Simulation summary

## (2×2) phase of fcc-site O on Ir(111) at 1/4 ML coverage, C atom (bonded to 2 H and 2 C; one of 2 alike) of intact adsorbed (1,3-cyclohexadiene)(methylcyclopentadienyl)iridium, adsorbed at a surface density of 0.98 × 10¹⁴ per cm²
r2SCAN on r2SCAN+rVV10 geometries results
ground-state Bader charge of C: 0.01 e

## a Si dangling bond (backed by three Si) near the interface of HfSiO4 on Si(001), 0.6 Å into the Si from interface 1, the upper (001) face of Si against HfSiO4, total charge 0, reaction: Si• + H2 → Si-H + H
HSE06 results
remark: one path at one site in one model; the released atom ends up bonded, not free; this method missed its lab check
ΔE$_{IS}$ vs. DB⁰ + H$_2$(g): 0.14 eV
ΔE$_{TS}$ vs. DB⁰ + H$_2$(g): 1.21 eV
reaction energy for infinitely separated reactants and products: 1.11 eV

## OSG network (SiCOH) of composition Si$_{22}$C$_{22}$O$_{33}$H$_{66}$ with as many CH3 groups as silicon atoms, reaction Si-CH3 + NH3 → Si-NH2 + CH4 of one molecule with one Si-CH3 bond, at one 1.84 Å bond picked for a low product, with the attacked Si bonded to 3 O and 1 C, and the leaving C to 3 H and 1 Si at angles of 110°, 112° and 112° to the bond, at the transition state
r2SCAN+rVV10 results
remark: the glass is a bond-switching model
q$_{Bader}$(attacked Si): 3.19 e
net Bader charge on the departing C: -0.54 e
AIM charge on the nitrogen atom from the reactant molecule: -1.54 e
AIM charge on the hydrogen atom being transferred: 0.45 e

## ruthenium monosilicide (Pm$\bar{3}$m), S trapped at a vacancy of Ru
RPBE on rescaled r2SCAN geometries results
remark: not checked against measurements; the small cell strains the interstitial, raising its energy
log10 of the vacancy concentration per host atom required to trap 50% of the S at 100 °C: -47.6
log10 of the vacancy concentration per host atom required to trap 50% of the S at 400 °C: -26.7
log10 of the vacancy concentration per host atom required to trap 50% of the S at 800 °C: -17.1

## F on O's site in amorphous InGaZnO4, mean over sites, Fermi level at the conduction band minimum, against ½F2 and ½O2
DD-PBE0 results
remark: a learned potential made the glass; not checked against measurements; some sites trap no further electrons; some of its traps are shallow in r2SCAN, and may ionise in a larger cell
charged-state formation energy (q = -1): 0.37 eV

## Si–Si scission by OH⁻(aq) at Si(OH)$_2$-Si in a Si(100) cluster model (edge site, H-terminated Si10 cage), plus 3 explicit H2O, etchant conc. 1 M, proceeding associatively
LC-ωPBE-D3(BJ)/SMD//B3LYP-D4 results
remark: this method missed its lab check
Gibbs energy change ΔG for forming the prereaction complex from the separated reactants at 25 °C: -18.1 kJ/mol
first transition-state free energy referenced to the reactants at infinite separation (silicon–oxygen bond formation, 25 °C): 47.6 kJ/mol
ΔG for forming the first intermediate, an adduct, from the separate reactants at 25 °C: 18.4 kJ/mol
ΔG(separated reactants → Int2) at 25 °C, with the bond cleaved and a new substituent on the central atom: -15.0 kJ/mol
Gibbs free energy of TS3 (H transfer) relative to the separated reactants at 25 °C: -4.3 kJ/mol
ΔG$_{PC}$ relative to isolated reactants (T = 25 °C): -88.2 kJ/mol

## bare NiSi (010) substrate (Pnma axes, b < a, c), C atom (in CF2; bonded to 2 F, and to 2 Si of the surface) of reacted CF3 (split into CF2 (on Si) and F (on Si)), adsorbed at a surface density of 0.89 × 10¹⁴ per cm²
PBEsol ΔSCF on r2SCAN+rVV10 geometries results
remark: its lab check passed, but had no case like this; the thin slab distorts; the surface is metastable, as it has a lower form; other products may be lower
C 1s XPS peak position on a Fermi-referenced binding-energy scale calibrated with one measured line: 287.01 eV

## OH-terminated amorphous SiO$_2$ (4.1 OH nm⁻²), reaction O-H* + Ru(tmm)(CO)3 → O-Ru(CO)3(tmm·H)* (Ru(tmm)(CO)3 = tricarbonyl(trimethylenemethane)ruthenium) at a full inhibitor layer of trimethoxy(phenyl)silane (bound by SiPh(OMe)3 + H* → SiC8H11O2* + CH4O; 2.1 per nm²), less one molecule per cell,, simulation cell cross-section 1.45 nm²
ωB97M-V//r2SCAN+rVV10 results
remark: not checked against measurements; from a constrained structure, not a true saddle; one patch of a glass that a learned potential made; the reference layer relaxed to a lower form; the slab has a lower form
E$_{TS}$ relative to the separated reactants: 0.91 eV
activation barrier from the adsorbed state: 1.74 eV
TS energy on the inhibited surface relative to that on the uninhibited surface, each at its best site: 0.78 eV

## interstitial O at the coincidence interface of B20 CoSi(001) with bcc Ta(110), areal solute density 1/1.15 nm⁻², commensurate 6:15 surface cells, θ = 1°, ε(Ta) = 2.7%, -3.2%
RPBE results
remark: not checked against measurements; an idealized interface, with no sites tried inside the Ta; the interface was relaxed in a higher electronic state
minimum segregation energy over all sites, referenced to an interstitial site in bulk CoSi (negative = attractive): -4.81 eV

## gas-phase reaction Ga(NiPr2)3 → Ga(NHiPr)(NiPr2)2 + propene
r2SCAN-D4//PBE0-D3(BJ) results
remark: not checked against measurements
reaction enthalpy at 298 K: 42.0 kJ/mol

## CH$_3$C(O)$_2$CHC(CH$_3$)O(ad) → acac(ad) + O(ad) on ruthenium (0001), acac: acetylacetonate
rev-vdW-DF2 results
remark: not checked against measurements
reaction energy E$_{rxn}$, non-interacting separate adsorbates: -1.17 eV

## zinc-blende SiGe (F-43m), Cu on Si's site, an ordered alloy, charge 0, spin 1/2, about Cs symmetry, nucleus: Si with 4 Ge at 2.40 to 2.41 Å, 5.99 Å from the atom with the most spin
HSE06 results
remark: not the lowest state that a search found; not HSE06's ground state; probably depends on the cell's size; a mean over unlike nuclei or directions; sensitive to the k-mesh
local spin population from Voronoi analysis: 0.044 electrons
net s-electron spin within the atom's projector augmented-wave sphere: 0.003 electrons
integrated p spin density inside the atomic PAW sphere: 0.016 electrons
atomic d spin population ρ$_d$ (PAW sphere): 0.002 electrons

## amorphous phase of In-Ga-Zn-O with 1:4:1 cation stoichiometry, O atom (bonded to 1 In, 1 Ga and 2 Zn; 3.33 Å from the defect) at an O vacancy (charge 0; the missing O was bonded to 1 In and 1 Ga; nearest metals Ga at 1.6 Å, In at 1.7 Å, Ga at 2.8 Å, Zn at 3.0 Å and Ga at 3.7 Å)
LAK on r2SCAN geometries results
remark: such values missed their lab check; a learned potential made the glass
C_Q(¹⁷O): -2.57 MHz

## reaction 3 TiSi(s) + SiCl4(g) → 2 TiSi2(s) + TiCl4(g)
RPBE//rev-vdW-DF2 results
remark: this method missed its lab check, putting depositions too far uphill
reaction energy (electronic): -0.58 eV
Δ$_r$G at 200 °C, p$_i$ = 1 bar for every gas: -0.74 eV
Δ$_r$G at 300 °C, p$_i$ = 1 bar for every gas: -0.77 eV
Δ$_r$G at 400 °C, p$_i$ = 1 bar for every gas: -0.81 eV

## the reaction C2H5* → C2H4* + H* on Mo(110)
harmonic transition-state theory on optB88-vdW//rev-vdW-DF2 results
remark: the same calculation in rev-vdW-DF2 missed its lab check on barriers
log10 k$_f$(200 °C) in s⁻¹: 10.5
log10 k$_f$(300 °C) in s⁻¹: 10.9
log10 k$_f$(400 °C) in s⁻¹: 11.3
log10 of the reverse reaction rate per site in s⁻¹ at unit coverages and 300 °C: 5.6

## gaseous BH(NMe2), name: (dimethylamido)hydridoboron
PBE0-D3(BJ)//ωB97X-D3(BJ) results
remark: not checked against measurements; the ion is at best metastable
adiabatic electron affinity EA_ad: -0.22 eV
vertical photodetachment energy of the anion: 0.01 eV